First-principles data

Q: What does AM05 give for tetragonal SrRu2Si2 (I4/mmm)?
A: The electronic density of states near the Fermi level (within about 0.4 eV) is 0.423 states/eV per atom.

Q: What does EV93 give for trigonal InB5Sb6 (P3m1)?
A: The electronic density of states near the Fermi level (within about 0.4 eV) is 0.227 states/eV per atom.

Q: What does PBEsol+SOC give for rhombohedral MnRu2Al (R-3m)?
A: The electronic density of states near the Fermi level (within about 0.4 eV) is 0.489 states/eV per atom, the maximum local spin moment is 2.503 μ_B and the largest orbital moment magnitude on any atom is 0.023 μ_B.

Q: What does WC give for Sn3Pb (Pm-3m) (remark: doubtful)?
A: The electronic density of states near the Fermi level (within about 0.4 eV) is 0.472 states/eV per atom.

Task: estimate the vdW-DF-cx result for Ba3Ti2S7 (I4/mmm).
Answer: electronic density of states near the Fermi level (within about 0.4 eV) 0.265 states/eV per atom

Task: estimate the DFT-r2SCAN result for GeNb2GaSb2 (P-4m2).
Answer: electronic density of states near the Fermi level (within about 0.4 eV) 0.354 states/eV per atom and maximum zone-centre phonon frequency ω_max of the modelled cell 248.9 cm⁻¹

Q: What does DFT-HSE06 give for monoclinic ordered Sn2Se0.5S2.5 (Pm)?
A: The electronic density of states near the Fermi level (within about 0.4 eV) is 0.309 states/eV per atom.

Task: estimate the BLYP result for orthorhombic LaScGa2 (Cmmm).
Answer: electronic density of states near the Fermi level (within about 0.4 eV) 0.684 states/eV per atom

Q: What does SOGGA give for orthorhombic TiIrRhPt (Pmmm)?
A: The electronic density of states near the Fermi level (within about 0.4 eV) is 0.530 states/eV per atom and the mixing enthalpy with respect to P4/mmm TiIrPt2 and P4/mmm TiIrRh2 is -41.40 meV per atom.

Q: What does DFT-r2SCAN give for Cu3HgAl8 (Pm-3m) (remark: doubtful)?
A: The electronic density of states near the Fermi level (within about 0.4 eV) is 0.266 states/eV per atom and the mixing enthalpy with respect to Fm-3m HgAl2 and Fm-3m CuAl2 is -1.941 meV per atom.

Task: estimate the DFT-PBEsol result for NbGa (P21/m).
Answer: electronic density of states near the Fermi level (within about 0.4 eV) 0.315 states/eV per atom

Q: What does DFT-HSE06 give for tetragonal Ir10CoNi (I4/mmm)?
A: The electronic density of states near the Fermi level (within about 0.4 eV) is 0.664 states/eV per atom, the spin polarization near EF is 2.12 % and the maximum local spin moment is 2.386 μ_B.

Q: What does DFT-r2SCAN give for tetragonal Ni2CrS4 (I-42m)?
A: The electronic density of states near the Fermi level (within about 0.4 eV) is 0.764 states/eV per atom.

Task: estimate the DFT-PBEsol result for trigonal Ti5NbCN5 (P3m1).
Answer: electronic density of states near the Fermi level (within about 0.4 eV) 0.385 states/eV per atom, Voigt–Reuss–Hill shear modulus 195.6 GPa, aggregate Young's modulus Y (VRH) 481.8 GPa, c11 546.8 GPa, c12 158.2 GPa and c13 190.5 GPa

Task: estimate the DFT-HSE06 result for tetragonal La2EuCaMg2 (I4/mmm).
Answer: electronic density of states near the Fermi level (within about 0.4 eV) 0.872 states/eV per atom, spin polarization near EF -3.45 % and maximum local spin moment 7.094 μ_B

Task: estimate the r2SCAN-L result for Rh3Pt3Au2Zn4 (I4/mmm) (-2.4% uniaxial strain along [001], other dimensions held).
Answer: electronic density of states near the Fermi level (within about 0.4 eV) 0.657 states/eV per atom

Task: estimate the optB88-vdW result for 1T-VS2.
Answer: electronic density of states near the Fermi level (within about 0.4 eV) 0.654 states/eV per atom, spin polarization near EF 12.53 % and maximum local spin moment 0.593 μ_B

Task: estimate the DFT-HSE06 result for tetragonal NbTiGe (I4/mmm).
Answer: electronic density of states near the Fermi level (within about 0.4 eV) 0.454 states/eV per atom

Task: estimate the optB86b-vdW result for Ti3TaMoAl (I4/mmm).
Answer: electronic density of states near the Fermi level (within about 0.4 eV) 1.246 states/eV per atom

Q: What does PBEsol+SOC give for tetragonal RuTiAl (I4mm)?
A: The electronic density of states near the Fermi level (within about 0.4 eV) is 0.815 states/eV per atom, the maximum local spin moment is 0.449 μ_B and the largest orbital moment magnitude on any atom is 0.009 μ_B.

Task: estimate the r2SCAN+D3(BJ) result for rhombohedral ordered Ta0.75Nb0.25Se2 (R-3m).
Answer: electronic density of states near the Fermi level (within about 0.4 eV) 0.487 states/eV per atom, maximum zone-centre phonon frequency ω_max of the modelled cell 285.9 cm⁻¹ and mixing enthalpy with respect to R-3m TaSe2 and R-3m NbSe2 -2.037 meV per atom

Q: What does DFT-PBEsol give for tetragonal TaV4 (I4/m)?
A: The electronic density of states near the Fermi level (within about 0.4 eV) is 1.548 states/eV per atom, the Voigt–Reuss–Hill shear modulus is 34.42 GPa, the aggregate Young's modulus Y (VRH) is 97.56 GPa, the c11 is 247.1 GPa, the c12 is 190.0 GPa and the c13 is 151.6 GPa.

Q: What does DFT-r2SCAN give for triclinic SnPb5C4Ge2 (P1)?
A: The electronic density of states near the Fermi level (within about 0.4 eV) is 0.163 states/eV per atom, the maximum zone-centre phonon frequency ω_max of the modelled cell is 532.2 cm⁻¹ and the mixing enthalpy with respect to Imm2 Pb3C2Ge and Imm2 Sn3C2Ge is 3.039 meV per atom.

Task: estimate the vdW-DF2 result for orthorhombic BaPdSi2Ge (Fmm2).
Answer: electronic density of states near the Fermi level (within about 0.4 eV) 0.391 states/eV per atom and mixing enthalpy with respect to I4mm BaPdSi3 and I4mm BaPdGe3 11.14 meV per atom